Calculated properties

monoclinic zirconia in P21/c, No. 14, H(i)–F(i) complex, charge -1, spin 1/2, about C1 symmetry, nucleus: Zr with 7 O at 2.11 to 2.30 Å and 1 H at 2.43 Å, with the most spin | PBEsol on HSE06 geometries (remark: hardly checked against measurements for such a metal; this charge is never the stable one; much of the isotropic part may be the PAW potential's error; the isotropic part is numerically unsure by about 3 MHz; the orbital term is left out, and may be large; the isotropic part lacks core polarization) | ⁹¹Zr isotropic hyperfine coupling constant 39.3 MHz
monoclinic HfZrO4 (HZO) in Pc, No. 7, H(i)–F(O) complex, polar orthorhombic phase, Hf and Zr in alternate (001) planes, charge -1, spin 1/2, on the O site with 1 Hf and 2 Zr at a mean 2.11 Å, about C1 symmetry, nucleus: Zr with 1 H at 2.04 Å, 6 O at 2.06 to 2.55 Å and 1 F at 2.50 Å, 3.51 Å from the atom with the most spin | PBEsol on HSE06 geometries (remark: hardly checked against measurements for such a metal; this charge is never the stable one; much of the isotropic part may be the PAW potential's error; the isotropic part is numerically unsure by about 3 MHz; the orbital term is left out, and may be large; the isotropic part lacks core polarization) | ⁹¹Zr isotropic hyperfine coupling constant 6.49 MHz